Simulation summary

Q: What does r2SCAN shifted to the HSE06 gap give for monoclinic Ac₂AuP₂O (C2/m)?
A: The RI (589 nm, ⊥ bc plane) is 3.24, the RI at 589 nm (along c) is 3.55 and the refractive index n_b at 589 nm is 4.21.

Q: What does r2SCAN+rVV10 give for triclinic C₁₁H₁₃ClN₂O₅S (P1̄)?
A: The closest C–Cl contact distance is 1.80 Å.

Task: estimate the r2SCAN meta-GGA result for Y3Mg3Cu2Ga (P-62m).
Answer: optical reflectivity R at 450 nm 60 %, optical reflectivity R at 550 nm 62 %, optical reflectivity R at 633 nm 60 % and optical reflectivity R at 650 nm 60 %

Q: What does r2SCAN meta-GGA give for tetragonal HfCo₄B₄ (P4₂/n)?
A: The E_form is -0.43 eV/atom.

Task: estimate the r2SCAN+rVV10 result for triclinic C₁₀H₄N₂S₂ (P1̄).
Answer: elastic stiffness C44 9.5 GPa, elastic stiffness C55 5.1 GPa, elastic stiffness C66 3.3 GPa, elastic stiffness C14 0.1 GPa, elastic stiffness C15 0.1 GPa and elastic stiffness C16 -0.6 GPa

Q: What does r2SCAN+U give for monoclinic Ca₂W₃O₈ (Cm)?
A: The volume per atom is 12.6 A^3/atom.

Task: estimate the r2SCAN meta-GGA result for Hf2Zn2Ga (Cmmm).
Answer: average interband dielectric loss factor ε″ over the 800–2500 nm band 35

Task: estimate the r2SCAN+rVV10 result for Cs2GdHoSe4 (P-3m1) (remark: 4f levels left out).
Answer: calculated energy gap 2.19 eV

Task: estimate the r2SCAN meta-GGA result for tetragonal Ag₂ZnIn (P4/mmm).
Answer: EFG V_zz (Ag) -0.72 ×10²¹ V/m², EFG asymmetry (Ag) 0.00, EFG V_zz (Zn) 2.52 ×10²¹ V/m², EFG asymmetry (Zn) 0.00, magnitude of the Zn quadrupole coupling constant 7.42 MHz and highest ν_NQR(Zn) 2.23 MHz

Task: estimate the r2SCAN+rVV10 shifted to the HSE06 gap result for monoclinic Sr₂(CN₂)I₂ (C2/m).
Answer: long-wavelength refractive index 1.88, optical permittivity ε_opt 3.54, real part of the complex refractive index at 589 nm 1.93, optical birefringence (λ → ∞) 0.209, birefringence Δn at 589 nm 0.228 and Abbe number V_d 28

Q: What does r2SCAN meta-GGA give for tetragonal Ta₂Pd₉Au (P4/mmm)?
A: The plasma frequency is 2.94 eV, the root-mean-square Fermi velocity is 5.19 ×10⁵ m/s, the bulk resistivity × electron mean free path is 32.1 ×10⁻¹⁶ Ω m², the ω_p,min is 1.83 eV, the maximum plasma frequency is 3.36 eV and the resistivity scaling figure of merit ρλ for the best axis is 24.8 ×10⁻¹⁶ Ω m².

Q: What does r2SCAN meta-GGA give for monoclinic Ag₂TiV₂Se₆ (C2/m)?
A: The closest V–Se contact distance is 2.51 Å, the closest Ti–Se contact distance is 2.54 Å and the closest Ag–Se contact distance is 2.76 Å.

Task: estimate the r2SCAN meta-GGA result for tetragonal Ba₂Pd₃CuSn₄ (P4̄m2).
Answer: (ρλ)_max (worst transport axis) 36.5 ×10⁻¹⁶ Ω m²

Q: What does r2SCAN meta-GGA give for tetragonal NiSi₃P₄ (I4̄2m)?
A: The electron effective mass m* is 0.49 m₀.

Q: What does r2SCAN+rVV10 give for triclinic C₁₁H₁₆Cu₃N₆OS₃ (P1̄)?
A: The average Bader volume of Cu is 13.4 Å³, the average Bader volume of C is 9.1 Å³, the average Bader volume of O is 13.6 Å³, the average Bader volume of N is 14.5 Å³, the average Bader volume of H is 6.6 Å³ and the average Bader volume of S is 27.2 Å³.

Task: estimate the r2SCAN meta-GGA result for tetragonal Mg₄Pd₅Al (P4/mmm).
Answer: volume per atom 15.4 A^3/atom

Q: What does r2SCAN meta-GGA give for tetragonal Y₂ScPt₄Ga₃ (P4̄m2)?
A: The C_abs/V of a small sphere in water (400–700 nm) is 21 μm²/μm³ and the C_abs/V of a small sphere in water (700–1350 nm) is 6.7 μm²/μm³.

Q: What does r2SCAN meta-GGA give for trigonal Sr₉Ge₃N₂ (P3̄m1)?
A: The magnetic moment is 0.06 Bohr magnetons per atom.

Task: estimate the r2SCAN meta-GGA result for monoclinic TlIr(PO₄)₂ (C2/m).
Answer: E_form -1.70 eV/atom

Q: What does HSE06 hybrid DFT give for triclinic C₁₁H₉N₃O (P1̄)?
A: The calculated energy gap is 3.49 eV.

Task: estimate the r2SCAN shifted to the HSE06 gap result for monoclinic SrPt(PO₄)₂ (C2/c).
Answer: long-wavelength refractive index 1.86, optical permittivity ε_opt 3.45, real part of the complex refractive index at 589 nm 1.90, optical birefringence (λ → ∞) 0.074, birefringence Δn at 589 nm 0.084 and Abbe number V_d 27

Task: estimate the r2SCAN meta-GGA result for Ca2AuN (Cmcm).
Answer: elastic stiffness C44 39.1 GPa, elastic stiffness C55 31.9 GPa and elastic stiffness C66 21.1 GPa

Q: What does r2SCAN meta-GGA give for Sr6InSi2 (Immm)?
A: The volume per atom is 36.6 A^3/atom.

Task: estimate the r2SCAN meta-GGA result for monoclinic CaLa₃Ir (P2₁).
Answer: (ρλ)_max (worst transport axis) 54.9 ×10⁻¹⁶ Ω m²